First-principles data

crystal  space group  system  method  result  measured
BrIPb  P3m1, No. 156  -  rev-vdW-DF2  elastic modulus C33 18.08 GPa; elastic modulus C44 7.11 GPa  -
silver indium sulfide  I4̄2d, No. 122  in the unit cell of AgInSe₂  r2SCAN+D3(BJ)  elastic modulus C33 46.33 GPa; elastic modulus C44 25.05 GPa; Poisson's ratio (Voigt–Reuss–Hill average) 0.253; polycrystalline longitudinal sound velocity 3.521 km s⁻¹; vt (polycrystal) 2.025 km s⁻¹; Debye temperature (elastic) 221.6 K  unstrained AgInS2 (chalcopyrite, I-42d): Debye temperature = 201 K
Mg2AsI  R3m  -  GGA-PBEsol  elastic modulus C33 27.62 GPa; elastic modulus C44 5.55 GPa; Poisson's ratio (Voigt–Reuss–Hill average) 0.331; polycrystalline longitudinal sound velocity 3.313 km s⁻¹; vt (polycrystal) 1.667 km s⁻¹; Debye temperature (elastic) 176.8 K  -
hexagonal barium titanate  P6₃/mmc, No. 194  -  GGA-PBEsol  elastic modulus C33 312.6 GPa; elastic modulus C44 65.29 GPa; Poisson's ratio (Voigt–Reuss–Hill average) 0.275; polycrystalline longitudinal sound velocity 6.650 km s⁻¹; vt (polycrystal) 3.703 km s⁻¹; Debye temperature (elastic) 522.7 K  BaTiO3 (P4mm): longitudinal speed of sound = 5.5 km/s (sample density 5.6 g/cm3), transverse speed of sound = 3160 m/s, or 3.16 km/s (298 K, poled ceramic, constant D); BaTiO3 (tetragonal, P4mm): Poisson's ratio = 0.332 (polycrystal, 293 K, isotropic average from single-crystal data)